Calculated properties

At the hybrid DFT (HSE06) level, Al4 Sc1 Ta1 (F4̄3m, #216) shows an average DOS within approximately ±0.2 eV of the Fermi level of 0.158 states/eV per atom.
According to DFT-PBEsol, Cd1 Cu2 S1 Si1 Te3 (Cm, #8) has a lowest Γ-point phonon frequency excluding acoustic modes (imaginary reported as negative) of 44.60 1/cm.
At the DFT (r2SCAN) level, Cs2SiCl6 (Fm-3m) shows an electron band mass of 0.67 m_e.
At the vdW-DF2 level, N1 Zn1 Zr2 (R3m, #160) shows an average DOS within approximately ±0.2 eV of the Fermi level of 0.626 states/eV per atom and a Fermi velocity averaged over the Fermi surface of 3.038 10⁵ m/s.
At the HISS level, Ga4 Mn1 Re3 Si4 (I4mm, #107) (remark: doubtful) shows a hole eff. mass (directional harmonic avg.) of 0.289 m_e.
According to DFT-PBEsol, Na2Be2PAs (P-6m2) has a static εr of 12.0.
At the WC level, Al2TeSSe (Cc) (on the lattice of Ga2TeSSe) shows a calculated band gap of 2.40 eV.
At the PET-MAD-S 1.6 (machine-learned potential) level, Bi1 La1 Na2 Te4 (P2/m, #10) shows a ΔEf of -1.16 eV atom⁻¹.
According to DFT (r2SCAN), Hg1 N2 W1 (P6₃/mmc, #194) has a ΔEf of 0.10 eV atom⁻¹.
At the DFT (r2SCAN) level, Al1 Mo2 (Cmcm, #63) shows a room-temperature resistivity of 18.6 micro-ohm cm.
According to DFT (r2SCAN), Ga2 Mg1 N4 Pb1 (I4̄2m, #121) has a calculated band gap of 0.88 eV.
At the DFT (r2SCAN) level, Y3AlSe2 (C2/m) shows an average DOS within approximately ±0.4 eV of the Fermi level of 0.244 states/eV per atom and a highest Γ-point phonon frequency of the simulation cell of 307.2 1/cm.